First-principles data

Crystal  Symmetry  Case  Functional  Remark  Result  experiment
FeNi3  Pmmm  -  r2SCAN+rVV10  -  density of states N(E) averaged over approximately E_F ± 0.2 eV 0.763 states/eV per atom; Fermi-surface average of v_F 3.607 10⁵ m/s; spin polarisation near the Fermi level -64.41 %; maximum spin magnetic moment on a single atom 3.053 Bohr magnetons; energy relative to the Pm-3m phase 58.15 meV atom⁻¹  Fe0.25Ni0.75 (Pm-3m): ordered moment 3.1 μB (single crystal, for Fe, 300 K, atomically ordered, neutron scattering)
SnTaCa2O6  R3  -  MS-PBEl  -  density of states N(E) averaged over approximately E_F ± 0.2 eV 0.281 states/eV per atom  -
Rb2HgSnSe4  I-42m  on the lattice of K2HgSnSe4  DFT (PBEsol)  -  elastic stiffness constant C13 15.86 GPa; elastic stiffness constant C33 69.11 GPa; elastic stiffness constant C44 12.20 GPa; Poisson's ratio (Hill) 0.287; polycrystalline longitudinal sound velocity 2.857 km/s; polycrystalline shear wave velocity 1.560 km/s  -
W2TiMoTe8  P3m1  +1.6% uniaxial strain along [1-100], other dimensions held  rev-vdW-DF2  -  density of states N(E) averaged over approximately E_F ± 0.4 eV 0.306 states/eV per atom; strain-induced change in total energy 1.935 meV atom⁻¹; uniaxial normal stress (compression negative) 1.611 GPa  -
VLiSe2  R3m  +1.5% biaxial strain in the (0001) plane  HSE06 hybrid DFT  -  electron band mass 0.56 m₀  -
Ca3GeO5  P-43m  -0.5% biaxial strain in the (001) plane  HSE06 hybrid DFT  doubtful  hole effective mass m_h* harmonically averaged over directions 2.039 m₀  -
Al2STe2  C2/m  -  DFT-LDA  -  electron band mass 0.32 m₀  -
AlGaPAs  P3m1  +3% biaxial strain in the (0001) plane, other dimensions held  MS2  -  electron band mass 0.10 m₀  -
Co4NbTa  P-3m1  P-3m1 order with 62% unlike pairs  DFT (PBEsol)  -  average volume per atom 12.2 Å³/atom  -
PbAgSeF  P4/nmm  -1% biaxial strain in the (001) plane  HSE06 hybrid DFT  -  average volume per atom 20.3 Å³/atom  -
GaSiO3  P-31m  +0.75% shear strain between [1-100] and [0001]  MACE-MPA-0 (machine-learned potential)  -  strain-induced change in total energy 0.069 meV atom⁻¹; stress in shear 0.259 GPa  -
BiRhSe  P213  +1% biaxial strain in the (111) plane  HSE06 hybrid DFT  -  calculated band gap 0.64 eV  -
Fe3Ti13  Amm2  -  MACE-MPA-0 (machine-learned potential)  -  average volume per atom 15.4 Å³/atom  -
PdTeO3  P21/m  +2% biaxial strain in the (001) plane  HSE06 hybrid DFT  -  calculated band gap 2.24 eV  -
InIrY  C2/m  on the lattice of YCoIn  PET-OMat-S (machine-learned potential)  -  bulk modulus B 127 GPa  -
Ag6Si2O7  P2/c  -  GW (G0W0@PBEsol)  -  calculated lowest direct band-gap energy E_dir 1.403 eV  -
PdPt2NiGe2  P3m1  +3% uniaxial strain along [1-100]  r2SCAN meta-GGA  -  average lateral strain -1.204 %  -
BiBaO3  Pm-3m  at 8 GPa  DFT (PBEsol)  -  density of states N(E) averaged over approximately E_F ± 0.2 eV 0.151 states/eV per atom  -
C29H23OP  Cc  at 0.5 GPa  r2SCAN+D3(BJ)  without LO-TO splitting  highest-frequency Γ mode without LO–TO splitting 3220 1/cm  -
Co5Gd  P6/mmm  -  DFT (PBEsol)  not the ground state  magnetic moment per atom 2.30 Bohr magnetons per atom  saturation moment per atom 0.2 μB (hexagonal, 0 K)
WHfO4  P-421m  -  PET-OMat-S (machine-learned potential)  doubtful: it relaxed to a cell whose proportions differ from the given one's by over 8%  lowest optical-branch frequency at the BZ center (negative for an imaginary mode) -170.8 1/cm  -
Cd2Sr3O5  Immm  -  MACE-MPA-0 (machine-learned potential)  without LO-TO splitting  highest-frequency Γ mode without LO–TO splitting 551 1/cm  -
HgPb2O2Cl2  C2/m  -  SevenNet-l3i5 (machine-learned potential)  -  heat of formation -1.00 eV per atom  -
SnCu3CdMg  P63mc  -  r2SCAN+rVV10  -  density of states N(E) averaged over approximately E_F ± 0.4 eV 0.214 states/eV per atom  -